First-principles data

mTASK run on C6H4ClNO in P2_1, +1% equibiaxial strain in (100) finished: calculated band-gap energy = 1.47 eV
HSE06 hybrid DFT run on Cs2AuBi in Cmcm, +3% biaxial strain in the (001) plane, other dimensions held finished: calculated Eg (direct) = 1.140 eV, elastic strain energy = 7.072 meV per atom, ⟨σ∥⟩ (tension positive) = 0.760 GPa